When a vacancy of As next to a vacancy of Ga in zinc-blende GaAs (space group F-43m) (charge +1, spin 1/2, about Cs symmetry, nucleus: Ga with 4 As at 2.41 to 2.51 Å, 4.6 Å from the atom with the most spin, mean of 2 alike) is calculated with DD-PBE0 on HSE06 geometries (remark: sensitive to the k-mesh; rough, as it's sensitive to the k-mesh; the isotropic part lacks core polarization), the Fermi contact term for ⁶⁹Ga is -13.9 MHz and the Ga-69 dipolar hyperfine constant A_dip (A∥ = A_iso + 2A_dip) is -0.38 MHz.
When a pair of neutral Zn and Lu atoms in vacuum (lowest state found, impact parameter b = 0, vs. Ecm) is calculated with scalar-relativistic CCSD(T) (remark: not checked against measurements; less sure, as one determinant describes the pair poorly), the closest-approach distance at 3 eV is 2.022 angstrom.
When D019 MoIr3 is calculated with RPBE + Boltzmann transport (remark: the same calculation in r2SCAN missed its lab check), the phonon-limited electrical resistivity along a at 673 K is 37.8 μΩ·cm, the phonon-limited electrical resistivity along c at 673 K is 36.4 μΩ·cm and the direction-averaged phonon-limited resistivity at 673 K is 37.3 μΩ·cm.
When titanium substituting for silicon at the (211) twin boundary in C11b WSi2 (0.85 nm² per solute atom) is calculated with DFT-PBEsol (remark: not checked against measurements), the E_seg,min (from a substitutional site in bulk WSi2, negative if bound) is -2.31 eV.
When [Sr(OH)2(H2O)6] dissolved in water (distorted square antiprismatic, singlet) is calculated with ωB97M-V/SMD//B3LYP-D4 with no outer waters, the Wiberg bond order of the Sr–hydroxide bond is 0.07 and the largest Sr–O(water) Wiberg bond index is 0.05.
We ran scalar-relativistic r2SCAN on a pair of neutral Cu and Hg atoms in vacuum (lowest-energy spin-unrestricted solution found) and found that its number of unpaired electrons (nα − nβ) at r = 2.4 Å is 1.
When substitutional P at the Mo site 5.0 Å below the Si-terminated (112) surface of tetragonal MoSi2 is calculated with RPBE on rescaled rev-vdW-DF2 geometries (remark: the same calculation in rev-vdW-DF2 missed its lab check on pure metals), the formation energy of substitutional P at the Mo site relative to PH3(g) − 3/2 H2(g) and Mo(s) is 4.62 eV.
When one Pb atom on free-standing pristine graphene (at the transition state for passing through) is calculated with r2SCAN+rVV10, the distance of the atom from the monolayer mid-plane is 0.08 angstrom, the q_Bader(Pb) is 1.27 e, the site-projected moment of Pb (Hirshfeld scheme) is 0.17 μ_B, the total magnetic moment is 2 μ_B, the r_min(Pb–C) is 2.05 angstrom and the energy cost of deforming the sheet is 14.57 eV.